First-principles data

| compound | system | method | remark | mean reaction energy (from zero up to this coverage) [eV] |
|---|---|---|---|---|
| Ge(100)-(2×1), with one H on each dimer atom, after adsorbing 1.6 O per nm² | reaction O(g) → O(surface), 1.28 nm² cell | rev-vdW-DF2//r2SCAN+rVV10 | r2SCAN+rVV10 missed its lab check on metals; a rebuilt layer, which a real surface needn't reach | -5.61 |